Computed values

Q: What does DFT-PBEsol give for an In-on-Cd substitution (InCd) (next to 2 S and 2 Se) in Cd4S3Se [#115] (1 in every 16 substituted)?
A: The energy of substitution is 0.69 eV.